rhombohedral ordered Mg$_{0.5}$Cd$_{0.5}$Te (R3m) was studied in r2SCAN, where its band gap's slope at 300 K equals -0.61 meV/K, its band gap's zero point shift equals -73 meV, its band gap's shift at 300 K equals -218 meV, its band gap's change from 0 to 300 K equals -145 meV and its mean electronic permittivity equals 6.10.
calcite-type aluminum orthoborate was studied in r2SCAN, where its band gap's slope at 300 K equals -0.48 meV/K, its band gap's zero point shift equals -779 meV, its band gap's shift at 300 K equals -834 meV, its band gap's change from 0 to 300 K equals -55 meV and its mean electronic permittivity equals 3.00.
inverse spinel zinc orthostannate (P4$_1$22) was studied in r2SCAN, where its band gap's slope at 300 K (by vibrations at a fixed lattice) equals -0.56 meV/K, its band gap's zero point shift (by vibrations at a fixed lattice) equals -373 meV and its band gap's shift at 300 K (by vibrations at a fixed lattice) equals -460 meV.
cubic ordered Mg$_{0.25}$Zn$_{0.75}$Se (P$\bar{4}$3m) was studied in r2SCAN, where its band gap's slope at 300 K (by vibrations at a fixed lattice) equals -0.43 meV/K, its band gap's zero point shift (by vibrations at a fixed lattice) equals -79 meV and its band gap's shift at 300 K (by vibrations at a fixed lattice) equals -171 meV.
Within r2SCAN, cubic ordered InAs$_{0.25}$P$_{0.75}$ (P$\bar{4}$3m) is found to have a band gap's slope at 300 K (by vibrations at a fixed lattice) of -0.23 meV/K, a band gap's zero point shift (by vibrations at a fixed lattice) of -39 meV and a band gap's shift at 300 K (by vibrations at a fixed lattice) of -88 meV.
Within r2SCAN, tetragonal tribarium silicate (Ba$_3$SiO$_5$) (I4/mcm) is found to have a band gap's slope at 300 K (by vibrations at a fixed lattice) of -0.83 meV/K, a band gap's zero point shift (by vibrations at a fixed lattice) of -475 meV and a band gap's shift at 300 K (by vibrations at a fixed lattice) of -620 meV.
Within r2SCAN, cubic ordered In$_{0.25}$Al$_{0.75}$Sb (P$\bar{4}$3m) is found to have a band gap's slope at 300 K (by thermal expansion) of 0.01 meV/K, a band gap's zero point shift (by thermal expansion) of 2 meV and a band gap's shift at 300 K (by thermal expansion) of 3 meV.
tetragonal potassium tetrabromopalladate (K$_2$PdBr$_4$) (P4/mmm) was studied in r2SCAN, where its band gap's slope at 300 K (by vibrations at a fixed lattice) equals -1.25 meV/K, its band gap's zero point shift (by vibrations at a fixed lattice) equals -197 meV and its band gap's shift at 300 K (by vibrations at a fixed lattice) equals -482 meV.
chalcopyrite MgSnSb$_2$ was studied in r2SCAN, where its band gap's slope at 300 K (by vibrations at a fixed lattice) equals -0.36 meV/K, its band gap's zero point shift (by vibrations at a fixed lattice) equals -27 meV and its band gap's shift at 300 K (by vibrations at a fixed lattice) equals -115 meV.
cubic ordered In$_{0.25}$Al$_{0.75}$P (P$\bar{4}$3m) was studied in r2SCAN, where its band gap's slope at 300 K (by vibrations at a fixed lattice) equals -0.36 meV/K, its band gap's zero point shift (by vibrations at a fixed lattice) equals -93 meV and its band gap's shift at 300 K (by vibrations at a fixed lattice) equals -162 meV.
Within r2SCAN, triclinic CeHf$_3$O$_8$ (P1) is found to have a band gap's slope at 300 K (by vibrations at a fixed lattice) of -0.41 meV/K, a band gap's zero point shift (by vibrations at a fixed lattice) of -783 meV and a band gap's shift at 300 K (by vibrations at a fixed lattice) of -860 meV.
stannite-type Cu$_2$HgGeS$_4$ was studied in r2SCAN, where its band gap's slope at 300 K (by vibrations at a fixed lattice) equals 0.02 meV/K, its band gap's zero point shift (by vibrations at a fixed lattice) equals -33 meV and its band gap's shift at 300 K (by vibrations at a fixed lattice) equals -17 meV.
Within r2SCAN, cubic ordered Ga$_{0.75}$Al$_{0.25}$N (P$\bar{4}$3m) is found to have a band gap's slope at 300 K (by thermal expansion) of -0.09 meV/K, a band gap's zero point shift (by thermal expansion) of -57 meV and a band gap's shift at 300 K (by thermal expansion) of -68 meV.
Within r2SCAN, beta-Sr2SiO4 (P21/c) is found to have a band gap's slope at 300 K (by thermal expansion) of -0.26 meV/K, a band gap's zero point shift (by thermal expansion) of -55 meV and a band gap's shift at 300 K (by thermal expansion) of -108 meV.
chalcopyrite GaAs$_{0.5}$P$_{0.5}$ was studied in r2SCAN, where its band gap's slope at 300 K (by thermal expansion) equals -0.13 meV/K, its band gap's zero point shift (by thermal expansion) equals -37 meV and its band gap's shift at 300 K (by thermal expansion) equals -56 meV.
trigonal Na$_2$PdC$_2$ (P$\bar{3}$m1) was studied in r2SCAN, where its band gap's slope at 300 K (by vibrations at a fixed lattice) equals -0.28 meV/K, its band gap's zero point shift (by vibrations at a fixed lattice) equals -88 meV and its band gap's shift at 300 K (by vibrations at a fixed lattice) equals -144 meV.